Simulation summary

SrNi<sub>2</sub>O<sub>5</sub> (#15) by r²SCAN+rVV10 → E<sub>f</sub> -1.58 eV atom⁻¹
KVHCl<sub>2</sub> (#63) by r²SCAN+rVV10 → volume per atom 20.3 Å³ per atom